Calculated properties

When an O atom (neighbours Ga at 1.84 Å (which has 4 O), Zn at 1.94 Å (4 O), In at 2.08 Å (5 O); 3.29 Å from the defect) at an O vacancy (charge 0; the missing O was bonded to 1 In, 1 Ga and 1 Zn; nearest metals Zn at 1.6 Å, Ga at 1.8 Å, In at 2.5 Å, Zn at 2.6 Å and In at 3.1 Å) in amorphous InGaZnO4 of low density (5.24 g/cm³) (1 eV broadening, energy scale calibrated to ZnO's measured peak) is calculated with r2SCAN with a full core hole (remark: not checked against measurements; a learned potential made the glass), the maximum cross-section σ_max of the 1st of 3 O K-edge absorption peaks is 0.66 Mb, the cross section at the 2nd of 3 maxima in the O K-edge NEXAFS is 1.35 Mb and the O K-edge XANES peak cross-section (peak 3 of 3) is 0.43 Mb.
When the reaction O-[C3H9Si]* + AlEt3 → O-AlEt2* + [C3H9Si]Et (AlEt3 = triethylaluminium) at a full inhibitor layer of (dimethylamino)trimethylsilane (bound by SiMe3(NMe2) + H* → SiC3H9* + C2H7N; 2.8 per nm²), less one molecule per cell, on a-SiO2 slab with 4.1 surface OH per nm² (1.45 nm² periodic slab, gas held at 10 Pa) is calculated with transition-state theory on optB88-vdW//r2SCAN+rVV10 (remark: not checked against measurements; one patch of a glass that a learned potential made; the slab has a lower form; with estimated vibrations), the log₁₀ of the net reaction rate per surface site (s⁻¹) at 150 °C, side reactions ignored is -17.7, the log₁₀ of the net reaction rate per surface site (s⁻¹) at 250 °C, side reactions ignored is -14.7 and the log₁₀ of the net reaction rate per surface site (s⁻¹) at 350 °C, side reactions ignored is -12.7.
When surface decomposition of SiHI2* to SiHI* + I* on the Si termination of tetragonal-phase MoSi2(112) is calculated with harmonic transition-state theory on RPBE//rev-vdW-DF2, the log10 of the forward rate constant in s⁻¹ at 200 °C is 10.5, the log10 of the forward rate constant in s⁻¹ at 300 °C is 10.8, the log10 of the forward rate constant in s⁻¹ at 400 °C is 11.0 and the 300 °C reverse rate constant per site at unit coverages, log10(k/s⁻¹) is 6.9.
We ran r2SCAN molecular dynamics on one impact of a neutral 5 eV O atom on pristine (-111) facet of m-HfO2 (0° off-normal, 0 K slab, initial line of flight 0.80 Å from O (z = 1.2 Å) and 1.59 Å from Hf (z = 1.2 Å), depth z positive into the slab from the outermost host atom) (remark: the total energy wasn't well conserved; one trajectory, not a mean) and found that its kinetic energy of the substrate at t = 1.2 fs is 0.00 eV, its kinetic energy of the substrate at t = 9.2 fs is 0.00 eV, its kinetic energy of the substrate at t = 17.1 fs is 0.01 eV, its kinetic energy of the substrate at t = 24.8 fs is 0.03 eV, its kinetic energy of the substrate at t = 32.8 fs is 0.15 eV and its kinetic energy of the substrate at t = 40.7 fs is 1.33 eV.
We ran r2SCAN+rVV10 on the reaction [C2H3O2]* + HfCp(OMe)3 → OMe* + [C2H3O2]Hf(C5H5)(OMe)2 (HfCp(OMe)3 = (cyclopentadienyl)trimethoxohafnium) at a full inhibitor layer of acetic acid (bound by AcOH + NH2* → C2H3O2* + NH3; 4.3 per nm²) on amorphous Si3N4 with 4.3 NH2 and 4.3 NH per nm² (1.16 nm² cell) (remark: not checked against measurements; its edge-sharing tetrahedra may be unusually reactive; one patch of a glass that a learned potential made; the by-product is still bonded; the slab has a lower form) and found that its E(intermediate with bound byproduct) − E(separated reactants) is 0.22 eV.
We ran RPBE on r2SCAN geometries on Ti replacing Mo at the coherent twin interface with (112) twin plane in molybdenum [#229] (remark: not checked against measurements) and found that its E_seg at the site nearest the fault plane, negative for binding is 0.105 eV.
We ran RPBE//rev-vdW-DF2 on the reaction H2* → 2 H* on Ru(0001) precovered with 2.5 acac per nm² (1.59 nm² cell, acac: acetylacetonate) (remark: not checked against measurements) and found that its ΔE of reaction with adsorbates at infinite separation is -0.60 eV.
When the etch step (*Si)2(*SiH)SiF + HCl(g) → (*Si)2SiClF + *SiH2 (HCl breaking the Si-Si dimer bond) on Si(100)-(2×1) passivated with one H per dimer atom (two per dimer) (1.18 nm² slab cell) is calculated with rev-vdW-DF2//r2SCAN+rVV10 (remark: r2SCAN+rVV10 missed its lab check on barriers), the energy barrier from the adsorbed state is 1.24 eV, the transition-state energy relative to the separated reactants is 1.03 eV, the reverse activation energy is 2.05 eV and the largest cumulative energy rise between any state and a later one on the reaction pathway is 1.24 eV.